## N_O in amorphous In-Ga oxide (In:Ga = 1:1), at an O site originally bonded to Ga at 1.88 Å, Ga at 1.93 Å, In at 2.17 Å
DD-PBE0 results
remark: a learned potential made the glass; not checked against measurements, and a related check on crystals missed; one site in one model
energy change on filling the oxygen vacancy from ½N<sub>2</sub> (charge 0 before and -1 after, Fermi level at the conduction band edge, negative if favourable): -0.13 eV
energy change on filling the oxygen vacancy from ½N<sub>2</sub> (charge +2 before and -1 after, Fermi level at the conduction band edge, negative if favourable): -0.19 eV

## a 6-atom Ag cluster on bare MgO(100), lowest flat-lying form
r2SCAN+rVV10 results
minimum Ag-Ag interatomic distance in the cluster: 2.67 Å
minimum distance to surface O atoms: 2.53 Å
q<sub>B</sub>(cluster): -0.31 e
cluster-projected net spin moment, Hirshfeld scheme: 0.0 μ_B
cluster–support adhesion energy, E<sub>adh</sub> (gas-phase cluster fixed in the adsorbed geometry as reference, positive for binding): 2.40 eV

## amorphous In-Ga-Zn oxide (In:Ga:Zn = 3:1:1), Ga atom (bonded to 4 O and 1 H; to 4 O without the defect; 1.83 Å from the defect) at an O vacancy holding two H (charge 0; as two H on metals; the missing O was bonded to 1 In and 3 Zn; nearest metals Zn at 1.9 Å, Zn at 2.1 Å, In at 2.1 Å, Zn at 2.8 Å and Zn at 3.3 Å)
r²SCAN results
remark: such values missed their lab check; a learned potential made the glass
⁷¹Ga C_Q: -22.4 MHz
EFG asymmetry parameter η: 0.35

## amorphous Al2O3 with 7.2 OH per nm², reaction O-H* + Mo(PhEt)2 → O-Mo(PhEt)(PhEt·H)* (Mo(PhEt)2 = bis(ethylbenzene)molybdenum) at a full inhibitor layer of acetic acid (bound by AcOH + OH* → C2H3O2* + H2O; 5.4 per nm²), less one molecule per cell,, 1.11 nm² cell, gas at 10 Pa
transition-state theory on optB88-vdW//r2SCAN+rVV10 results
remark: not checked against measurements; a surface atom is drawn up, over an unknown barrier; an unconfirmed saddle; one patch of a glass that a learned potential made; the product can fall back, so it assumes a further step that takes 1 s; the reference layer relaxed to a lower form; the slab has a lower form; with estimated vibrations
log10(r<sub>net</sub> / s⁻¹) per site at 150 °C, competing reactions neglected: -29.8
log10(r<sub>net</sub> / s⁻¹) per site at 250 °C, competing reactions neglected: -27.2
log10(r<sub>net</sub> / s⁻¹) per site at 350 °C, competing reactions neglected: -25.5

## the reaction Al(CH3O)Cl2* → AlCl2* + CH3O* on Al-terminated Al3Ta(110)
harmonic transition-state theory on rev-vdW-DF2 results
remark: this method missed its lab check on barriers
log10(k<sub>1</sub>/s⁻¹), forward step, T = 200 °C: 3.1
log10(k<sub>1</sub>/s⁻¹), forward step, T = 300 °C: 4.7
log10(k<sub>1</sub>/s⁻¹), forward step, T = 400 °C: 5.9
log10(k<sub>rev</sub>/s⁻¹) at 300 °C, per site at unit coverages: 11.2
log10 of the reaction probability per incident gas molecule at 300 °C: 0.0

## the reaction Al(N(CH3)2)2Cl* → Al(N(CH3)2)Cl* + N(CH3)2* on Al/Sc-terminated Al3Sc(111)
RPBE//rev-vdW-DF2 results
remark: this method puts whole depositions too far uphill
reaction energy relative to isolated adsorbed species, without coadsorbate interactions: 0.01 eV

## a-InZnO (In:Zn = 2:1), In atom (bonded to 6 O; 2.60 Å from the defect) at interstitial H (charge +1; as a hydroxyl; nearest metals In at 2.6 Å, In at 2.6 Å, Zn at 2.7 Å, Zn at 2.8 Å and Zn at 3.0 Å)
r²SCAN results
remark: such values missed their lab check, which had only other elements; a learned potential made the glass; includes a lasting rearrangement of the glass
¹¹⁵In C_Q: 235 MHz
EFG asymmetry parameter η: 0.24

## ZrSiO<sub>4</sub> (space group I4<sub>1</sub>/amd), tungsten interstitial (W<sub>i</sub>)
HSE06 results
remark: a lower state may be missing; spin-orbit coupling matters here, and is left out; less sure for a partly filled d or f shell; the carriers may be the host's own; a charge may not be stable; the host's gap may be too narrow; this method missed its lab check
trap level E<sub>t</sub> − E<sub>v</sub> (2−/4−): 5.99 eV
trap depth E<sub>c</sub> − E<sub>t</sub> (2−/4−): 0.46 eV

## amorphous SiOCN with 11% H (modelled as Si40O40N18C10H14), reaction Si-O + H2 → Si-H + H-O of one molecule with one Si-O bond, at one 1.68 Å bond picked for a low transition state, with the attacked Si bonded to 2 O, 1 N and 1 C, and the leaving O to 2 Si at an angle of 153° to the bond, before the molecule comes
r2SCAN+rVV10 results
remark: the glass is a bond-switching model
q<sub>Bader</sub>(attacked Si): 3.04 e
net Bader charge on the departing O: -1.63 e

## gas-phase reaction Ag(iPr-amd) + H2O → Ag(OH) + HiPr-amd, iPr-amd: N,N'-diisopropylacetamidinato
PBE0-D3(BJ) results
remark: not checked against measurements
molar enthalpy of reaction, Δ_rH_m, at 298 K: 55.5 kJ mol⁻¹
reaction entropy change at 298 K, 1 bar: 25 J/(mol K)

## PbSr<sub>2</sub>Ge<sub>2</sub> (space group Cmmm), r2SCAN structure, axes a < c < b
HSE06 results
specific Sharvin conductance, (001) plane: 0.282 ×10¹⁵ S/m²
specific Sharvin conductance, (100) plane: 0.316 ×10¹⁵ S/m²
specific Sharvin conductance, (010) plane: 0.252 ×10¹⁵ S/m²
specific Sharvin conductance, (110) plane: 0.325 ×10¹⁵ S/m²
specific Sharvin conductance, (101) plane: 0.345 ×10¹⁵ S/m²
specific Sharvin conductance, (011) plane: 0.295 ×10¹⁵ S/m²

## hydroxylated m-HfO<sub>2</sub>(-111) with terminal and bridging OH coverages of 2.3 and 2.3 nm⁻², C atom (bonded to O and Co, and to O of the surface) of intact adsorbed CoCp(CO)2, coverage 0.76 per nm²
HSE06 ΔSCF on r2SCAN+rVV10 geometries results
remark: not checked against measurements; a bond of the surface opens; less sure, as electrons probably drifted into a level that the hole pulls down
core-level C 1s binding-energy shift (relative to C bonded to O and Co in gaseous CoCp(CO)2): -0.60 eV